GeHfO₃ (space group P2₁/m); LDA; average electron effective mass: 0.80 m_0
NbWMo₂ (space group P4/mmm); mBEEF; volume: 15.8 Å3/atom
ordered MgS₀.₆Se₀.₂Te₀.₂ (space group Imm2), sheared by +2.25% between the [100] and [010] axes; r²SCAN; frequency of the lowest Γ-point optical mode (negative values denote imaginary frequencies): 50.30 cm^-1; average high-frequency dielectric constant: 4.171; long-wavelength refractive index n_∞ averaged over polarisation directions: 2.042
Ba₃Hf₂O₇ (space group I4/mmm), ε_biax = -0.75% in the (100) plane; LDA; theoretical direct gap E_g,dir: 3.548 eV
SnSH₂ (space group Cm); rev-vdW-DF2; theoretical direct gap E_g,dir: 2.482 eV
IrAsTe (space group Pmn2₁); r²SCAN; lattice constant a: 3.939 angstrom; b lattice parameter: 5.067 angstrom; c-axis lattice parameter: 6.210 angstrom; D_calc: 10.58 g/cm³; average nearest-neighbor distance: 2.531 angstrom; shortest center-to-vertex distance in the As coordination polyhedron: 2.486 angstrom; vs experiment: IrAsTe (pyrite-type derivative): density 11.19 g/cm³ (298 K, X-ray density)
Al₂SeSCl₂ (space group P1̄); vdW-DF-cx (remark: doubtful: it includes the strain energy of another functional's geometry); alloy formation enthalpy from the C2/m parent compounds AlSCl and AlSeCl: 0.801 meV/atom
CdMgZnTe₃ (space group Cm); PBEsol; average high-frequency dielectric constant: 7.625; long-wavelength refractive index n_∞ averaged over polarisation directions: 2.761